Computed values

- O₂SrZn [Pnma], (010) surface, t_film = 6.6 Å: HLE16 valence band maximum below the vacuum level 6.2 eV
- CaCl₆CsMn [C2], (100) surface, t_film = 10.4 Å: DFT (PBEsol) valence band maximum below the vacuum level 6.3 eV
- AlGa₃PSb₃ [P3m1], (11-20) surface, t_film = 4.2 Å: HISS+SOC (remark: doubtful: this k-mesh is coarse for a metal) valence band maximum below the vacuum level 5.8 eV
- wolframite-type FeO₄V [P2/c], (001) surface, t_film = 7.1 Å: HISS (remark: not the ground state) valence band maximum below the vacuum level 8.2 eV